formula  method  remark  thermodynamic energy threshold E_thr at 0 K [eV]
gas-phase ion-pair formation e⁻ + MoF5(NHtBu) → MoF4(NHtBu)⁺ + F⁻ + e⁻  PBE0-D3(BJ)//ωB97X-D3(BJ)  not checked against measurements  8.54
dissociative electron ionisation of an isolated InF2(NH2) molecule into InF(NH2)⁺, atomic fluorine and 2 outgoing electrons  PBE0-D3(BJ)//ωB97X-D3(BJ)  not checked against measurements  12.21